First-principles data

| Crystal | Space group | Case | Theory | Remark | Result |
|---|---|---|---|---|---|
| cubic ordered Mg₀.₁₂₅Zn₀.₈₇₅Se | F4̄3m | cobalt at the zinc position (Co_Zn), an ordered alloy, on the 4b site with 4 Se neighbours at a mean 2.47 Å | HSE06 | - | d_NN(Co–Se) at q = 0 2.46 angstrom; Co displacement from the ideal lattice site, charge state 0 0.01 angstrom |
| a-InGaZnO₄ model prepared by cooling at 3 K/ps | - | O atom (bonded to 3 In and 1 Ga; 2.95 Å from the defect) at an O vacancy with one H 3.4 Å away (charge -1; as H on metal; the missing O was bonded to 2 Ga and 2 Zn; the metals nearest to the vacant site are Zn at 1.3 Å, Zn at 1.6 Å, Ga at 2.3 Å, In at 2.8 Å and Ga at 3.2 Å) | r²SCAN | such values missed their lab check; a learned potential made the glass; it may ionize in a larger cell; metals trap two of the electrons, and in HSE06 such forms are almost never as stable as charge +1 | C_Q(¹⁷O) -2.54 MHz; asymmetry parameter of the nuclear quadrupole interaction 0.77 |
| amorphous Ga-Zn-O with Ga:Zn = 1:2 | - | O atom (neighbours Ga at 1.84 Å (which has 4 O), Zn at 1.91 Å (3 O), Zn at 1.92 Å (4 O); 3.41 Å from the defect) at an O vacancy (charge +2; the missing O was bonded to 1 Ga and 3 Zn; nearest metals Zn at 2.3 Å, Zn at 2.8 Å, Zn at 3.3 Å, Zn at 3.3 Å and Zn at 3.6 Å) | r²SCAN with half a core hole | such values missed their lab check; a learned potential made the glass; includes a lasting rearrangement of the glass | ΔE_onset (O K-edge XAS, relative to the same atom without the defect) 0.39 eV; change in oxygen K-edge X-ray absorption centroid energy from that of the same atom without the defect 0.06 eV |
| reaction Al(N(CH3)2)3* → Al(N(CH3)2)2* + N(CH3)2* on Al-terminated θ-CuAl2(001) precovered with 2.2 Me-amd per nm² | - | 1.83 nm² cell, Me-amd: N,N'-dimethylacetamidinate | harmonic transition-state theory on RPBE//rev-vdW-DF2 | the layer has a lower arrangement that the search missed; the layer rearranges into a higher form than its reference, and a lower one may exist; any barrier to entering the layer is left out; may be too fast, as any rise to the separated fragments isn't counted | common logarithm of the reaction probability per surface collision from the gas phase at 300 °C, layer blocking not included -28.5 |